Sr₉Lu₃ScGa₂O₁₈ (space group P3̄, #147) by PBEsol, at the ground state's structure => Ce(III) 5d level depth below E_C (est.) 0.54 eV
K2NiF4-type Ca2SiO4 (space group I4/mmm) by PBEsol, at the ground state's structure => Ce(III) 5d level depth below E_C (est.) 0.46 eV
Gd₂B₄O₉ (space group P1̄, #2) by r²SCAN+U, at the ground state's structure => Ce(III) 5d level depth below E_C (est.) 0.58 eV
Y₂Si₃O₃N₄ (space group P2₁, #4) by r²SCAN+U, at the ground state's structure => Ce(III) 5d level depth below E_C (est.) 0.68 eV
CaLa₅Si₁₂ON₂₁ (space group Cm, #8) by r²SCAN+U, at the ground state's structure => Ce(III) 5d level depth below E_C (est.) 0.58 eV
GdScO3 (space group Pnma) by PBEsol, at the ground state's structure => Ce(III) 5d level depth below E_C (est.) 0.40 eV
CaLuYO4 (space group Pnma) by PBEsol, at the ground state's structure => Ce(III) 5d level depth below E_C (est.) 0.47 eV
Y2NF3 (space group I-42d) by r²SCAN+U, at the ground state's structure => Ce(III) 5d level depth below E_C (est.) 0.42 eV